{"compound": "CaMg6Cu6", "space_group": "Immm", "system": "(011) surface", "method": "RPBE", "adsorption energy of N by RPBE [eV]": -0.22}
{"compound": "(121)-oriented GaEu3O surface", "space_group": "Imma", "method": "RPBE", "adsorption energy of N by RPBE [eV]": -0.83}
{"compound": "Sr4Zn2O", "space_group": "P4/nmm", "system": "(001) surface", "method": "RPBE", "adsorption energy of N by RPBE [eV]": -0.50}
{"compound": "(110)-oriented RhLu surface", "space_group": "Pm-3m", "method": "RPBE", "adsorption energy of N by RPBE [eV]": -0.24, "adsorption energy of O by RPBE [eV]": -1.37, "adsorption energy of N less that of O by RPBE [eV]": 1.13}
{"compound": "(0001)-oriented C14 Os2Pr surface", "method": "RPBE", "adsorption energy of N by RPBE [eV]": -1.07}
{"compound": "(001)-oriented ZnBa2 surface", "space_group": "I4/mmm", "system": "slab: large", "method": "RPBE", "adsorption energy of N by RPBE [eV]": -0.70}
{"compound": "(100)-oriented Al7Ga8Ge2SiAs14 surface", "space_group": "Fmm2", "method": "RPBE", "adsorption energy of N by RPBE [eV]": 0.24}
{"compound": "Fe14GaSi", "space_group": "P4/mmm", "system": "(001) surface", "method": "RPBE", "adsorption energy of N by RPBE [eV]": -1.11}
{"compound": "(0001)-oriented Ir2Os2Mo surface", "space_group": "R-3m", "method": "RPBE", "adsorption energy of N by RPBE [eV]": 0.31, "adsorption energy of O by RPBE [eV]": 1.10, "adsorption energy of N less that of O by RPBE [eV]": -0.79}
{"compound": "(211)-oriented Ga4Ba10O surface", "space_group": "I222", "method": "RPBE", "remark": "relaxed again to a volume 13% larger than its try's", "adsorption energy of N by RPBE [eV]": -1.00}
{"compound": "(101)-oriented Al7Ag5Ba surface", "space_group": "Imm2", "method": "RPBE", "adsorption energy of N by RPBE [eV]": -0.92}
{"compound": "Ga4ZrTm", "space_group": "C2/m", "method": "RPBE", "remark": "−1.17 eV and −0.80 eV on other faces", "adsorption energy of N by RPBE [eV]": -1.04}